A two-dimensional crystal of Bi2S3Sb2Te3 (Cm, no. 8) (thickness of 2 layers) was studied in r2SCAN+D3(BJ) (remark: doubtful), where its electron affinity (EA) equals 5.3 eV.
A two-dimensional crystal of molybdenum sulfoselenide (P-3m1, no. 164) (1L) was studied in PW91 (remark: doubtful), where its valence band maximum below the vacuum level equals 5.2 eV.
Within DFT (PBEsol), the (001) surface of CoNiGeSi (P21/m) (11.7 Å film) is found to have a mean nearest-neighbour (NN) spacing of 2.269 angstrom, a slab thickness between the outermost nuclei of 10.46 angstrom and a minimum atomic pair distance r_min of 2.236 angstrom.
Within DFT (r2SCAN), TaMoCN (P-6m2) is found to have a cell parameter a of 2.942 angstrom and a cell length c of 11.48 angstrom.
Within PBE+D3, a sheet of Sb4S3Se3 (P2/m) (3 layers) is found to have a valence band maximum below the vacuum level of 5.2 eV.
La substituting for Zr in ZrSe3 (P21/m) (12.5% La) was studied in r2SCAN+D3(BJ), where its electronic DOS in a window of about ±0.4 eV centered on the Fermi energy equals 0.301 states/eV per atom.
The (10-10) face of cadmoselite (cadmium(II) selenide) (slab thickness = 7.5 Å) was studied in rSCAN, where its electron affinity (EA) equals 4.3 eV. Measurements on CdSe (wurtzite, P63mc) find an electron affinity of 4.95 eV (300 K).
The (11-20) surface of Rb2PdC2 (P-3m1) (10.7 Å film) was studied in HSE06@PBE, where its valence band maximum below the vacuum level equals 3.2 eV.
Within DFT (PBEsol), the (110) face of CoPtAuCu intermetallic (Pmm2, no. 25) (slab thickness = 4.4 Å) is found to have a work function φ of 5.2 eV.
the zirconium copper silicide ZrCuSi2 (P4/nmm, no. 129) was studied in DFT (PBEsol), where its volume per atom equals 15 Å3/atom.
Within DFT (PBEsol), the (001) face of niobium metal (Im-3m, no. 229) (slab thickness = 8.2 Å) is found to have a work function φ of 3.7 eV. Experimentally, the (001) surface of Nb (Im-3m) has a work function of 4.02 eV (bcc, single crystal, (001) face).
Within DFT (LDA), the hafnium molybdenum nitride HfMoN2 (P-6m2, no. 187) (remark: doubtful: it includes the strain energy of another functional's geometry) is found to have an enthalpy of formation of -1.3 eV per atom.
A neutral N-site vacancy (site 1 of 4) in Ge3N4O2Si (P1, no. 1) (calculated in a cell of 30 atoms) was studied in DFT (PBEsol), where its average outward relaxation of the first-neighbor shell around the defect equals -0.101 angstrom and its largest displacement of a host atom equals 0.229 angstrom.
Within DFT (PBE), the (100) surface of LaIrSi3 (I4mm) (4.3 Å film) is found to have an electronic DOS in a window of about ±0.2 eV centered on the Fermi energy of 0.635 states/eV per atom.
Within HSEsol, aluminium thiophosphate (I-4, no. 82) is found to have a theoretical lowest direct band-gap energy E_dir of 3.620 eV.
A two-dimensional crystal of CoFeSeTe (Pmm2, no. 25) (thickness of 2 layers) was studied in DFT (LDA) (remark: doubtful), where its electronic DOS in a window of about ±0.2 eV centered on the Fermi energy equals 0.554 states/eV per atom.